interstitial O near the interface of SiO2 on Si(001) under 1.5% biaxial tension, 5.1 Å into the amorphous SiO2 from interface 2, bonded to 1 O + 1 Si at charge 0, bonded to 2 Si at charge -2; TASK (remark: one site in one model; shallow levels aren't counted; the defect moves or rebonds away from this site; its depth differs with its charge); equilibrium charge state at EF = E_VBM of Si -1 e; equilibrium charge state at EF = EC in Si -2 e
interstitial H near the interface of HfSiO4 on Si(001), 0.1 Å into the Si from interface 2, the lower (001) face of Si against HfSiO4, bonded to 1 O at charge +1, bonded to 1 Si at charge -1; HSE06 (remark: one site in one model; shallow levels aren't counted; its rebonding leaves an atom further out short of a bond); equilibrium charge state at EF = E_VBM of Si 1 e; equilibrium charge state at EF = EC in Si -1 e
Si vacancy near the Si₄O₅N₂/Si(001) interface, Δz = 3.4 Å into Si from interface 1, site with coordination 4 (all Si); TASK (remark: one site in one model; shallow levels aren't counted; a nearby site is lower; a lower state of another sort isn't counted; a broken-symmetry spin state); equilibrium charge state at EF = E_VBM of Si 0.00 e; equilibrium charge state at EF = EC in Si -2 e
H_i in the interfacial region of Si₃N₄ on Si(001), on the a-Si₃N₄ side, 0.4 Å from interface 1, bonds: 1 N at charge +1, 1 Si at charge -1; r²SCAN (remark: one site in one model; shallow levels aren't counted; its depth differs with its charge); equilibrium charge state at EF = E_VBM of Si 1 e; equilibrium charge state at EF = EC in Si -1 e